Calculated properties

* amorphous In-Zn oxide (In:Zn = 1:5), O atom (bonded to 2 In and 2 Zn at 2.00 to 2.23 Å), defect-free, quenched sample 5: HSE06 on r2SCAN geometries (remark: such values missed their lab check; a learned potential made the glass) oxygen-17 quadrupolar coupling C_Q -2.81 MHz
* 4H-SiC (No. 186), Tc<sub>Si</sub>, 4H polytype, charge -1, on the Si site with 4 C at 1.89 to 1.90 Å, atom: C with 3 Si at 1.86 Å and 1 Tc at 2.02 Å, 2.0 Å from the defect: r2SCAN ΔSCF (remark: such values missed their lab check) carbon 1s core-electron binding energy minus its value at the same site in the defect-free lattice -0.81 eV, ΔE<sub>B</sub>(C 1s) relative to the perfect-crystal C site average -0.79 eV, initial-state contribution to the C 1s core-level shift relative to the same site in the perfect crystal -0.57 eV, screening contribution to the C 1s binding-energy shift with respect to the corresponding site in the pristine crystal -0.24 eV
* MgO (Fm-3m), N on O's site next to Ti on Mg's site, charge +2, spin 1/2, about C2v symmetry, nucleus: Ti with 5 O at 1.98 to 2.01 Å and 1 N at 2.00 Å, part of the defect, 2.0 Å from the atom with the most spin: DD-PBE0 on HSE06 geometries (remark: not checked against measurements) ⁴⁷Ti QCC -12.2 MHz
* *HCHO → *HCO + *H on CH<sub>2</sub>CHCH<sub>2</sub>*-precovered Ir(111), 2.9 CH<sub>2</sub>CHCH<sub>2</sub>* nm⁻², simulation cell of 1.03 nm² in the surface plane: harmonic transition-state theory on rev-vdW-DF2 (remark: this method missed its lab check on clean surfaces' barriers; any barrier to entering the layer is left out; the saddle is mainly another motion than the bond's breaking) log10 γ (reaction probability per gas-phase collision with the surface, no blocking by the layer, 300 °C) 0.0